DFT results

Q: What does r²SCAN+rVV10 give for C38H32O4Si4 (P-1)?
A: The me* is 2.00 m_e.

Q: What does r²SCAN+rVV10 give for Ag2MgSiTe4 (I-42m)?
A: The me* is 0.19 m_e.

Q: What does r²SCAN give for Na3In2GaO6 (C2/m)?
A: The me* is 0.31 m_e.

Task: estimate the r²SCAN result for LiRa3IrO6 (C2/c).
Answer: me* 10.00 m_e

Q: What does r²SCAN+U give for trigonal NiInGaF6 (P312)?
A: The me* is 4.20 m_e.

Task: estimate the r²SCAN+rVV10 result for tetragonal FrNa2TaSe4 (I-42m).
Answer: me* 1.10 m_e

Task: estimate the r²SCAN+U result for tetragonal RbU2O5F (P4/mmm).
Answer: me* 3.10 m_e

Q: What does r²SCAN+U give for monoclinic Ag2ZnCoF6 (P2_1/c)?
A: The me* is 0.46 m_e.